First-principles data

- Ga–O bond cleavage in GaF₂(H₂O)-OGa(OH)₂(H₂O) (a cluster model of Ga₂O₃) by H₃PO₄ in aqueous solution, 3 further explicit waters, etchant at 1 mol/L, a path on which the metal first binds the new group: ωB97M-V/C-PCM//B3LYP-D4 (remark: this method missed its lab check; the metal has fewer neighbors than in many solids, so may react far more easily than its film; the metal may hold too few waters; ωB97M-V's barriers on metals are below measured ones; forms with a further bridge, which can be much lower, were left out) Gibbs energy barrier at 25 °C (largest rise from the reactants or any minimum reached first) 32.7 kJ/mol, log10 of the Eyring rate per bond in s⁻¹ (25 °C, 1 mol/L of etchant) 7.1
- the aqueous cleavage of the Si-Si bond of SiF3-SiH(SiH3)2 (a cluster model of silicon) by F⁻, 3 further explicit waters, etchant at 1 mol/L, associative path: ωB97M-V/C-PCM//B3LYP-D4 (remark: this method missed its lab check) Gibbs energy barrier at 25 °C (largest rise from the reactants or any minimum reached first) 49.8 kJ/mol, log10 of the Eyring rate per bond in s⁻¹ (25 °C, 1 mol/L of etchant) 4.1
- HF-assisted H₂O₂ oxidation of the Si-Si bond of the Si model cluster SiH(SiH₃)F-SiH₃ in aqueous solution, 3 further explicit waters, etchant at 1 mol/L, its parts already together, multistep oxidation: DLPNO-CCSD(T)/CBS//B3LYP-D4 plus ωB97M-V/SMD solvation (remark: this method missed its lab check) Gibbs energy barrier at 25 °C (largest rise from the reactants or any minimum reached first) 87.6 kJ/mol, log10 of the Eyring rate per bond in s⁻¹ (25 °C, 1 mol/L of preassociated etchant) -2.6
- the aqueous oxidation of the Si-Si bond of SiF-Si at a corner of a ten-atom cage cut from silicon and capped with H, as on a (111) face (a cluster model of silicon) by H2O2 with HF, 3 further explicit waters, etchant at 1 mol/L, its parts already together, multistep oxidation: r²SCAN-D4/SMD//B3LYP-D4 (remark: this method missed its lab check) Gibbs energy barrier at 25 °C (largest rise from the reactants or any minimum reached first) 63.6 kJ/mol, log10 of the Eyring rate per bond in s⁻¹ (25 °C, 1 mol/L of preassociated etchant) 1.6
- Ti–O bond cleavage in Ti(OH)₃-OTi(OH)₃ (a cluster model of TiO₂) by OH⁻ in aqueous solution, no further explicit waters, etchant at 1 mol/L, hydrolysis: ωB97M-V/SMD//B3LYP-D4 (remark: this method missed its lab check; the metal has fewer neighbors than in many solids, so may react far more easily than its film; the metal may hold too few waters; with so few waters the barrier may be far off; ωB97M-V's barriers on metals are below measured ones; forms with a further bridge, which can be much lower, were left out) Gibbs energy barrier at 25 °C (largest rise from the reactants or any minimum reached first) 31.2 kJ/mol, log10 of the Eyring rate per bond in s⁻¹ (25 °C, 1 mol/L of etchant) 7.3
- the aqueous cleavage of the Si-O bond of Si(OH)F2-OSiH3 (a cluster model of SiO2) by HF, 4 further explicit waters, etchant at 1 mol/L, associative path: PBE0-D3(BJ)/SMD//B3LYP-D4 (remark: this method missed its lab check) Gibbs energy barrier at 25 °C (largest rise from the reactants or any minimum reached first) 41.6 kJ/mol, log10 of the Eyring rate per bond in s⁻¹ (25 °C, 1 mol/L of etchant) 5.5
- Si(CH₃)(OH)₂–OSiH₃ + HF₂⁻(aq) (Si–O cleavage, low-k SiCOH cluster model), 4 further explicit waters, etchant at 1 mol/L, an alternative to the lowest path found, associative path: LC-ωPBE-D3(BJ)/SMD//B3LYP-D4 (remark: this method missed its lab check) Gibbs energy barrier at 25 °C (largest rise from the reactants or any minimum reached first) 61.6 kJ/mol
- aqueous reaction between the F⁻ anion and SiF₃-C(SiH₃)₃ (a cluster analogue of SiC or SiCO) that breaks the Si–C linkage, 3 further explicit waters, etchant at 1 mol/L, associative path: LC-ωPBE-D3(BJ)/SMD//B3LYP-D4 (remark: this method missed its lab check; rough, as its top isn't a saddle) Gibbs energy barrier at 25 °C (largest rise from the reactants or any minimum reached first) 104.5 kJ/mol, log10 of the Eyring rate per bond in s⁻¹ (25 °C, 1 mol/L of etchant) -5.5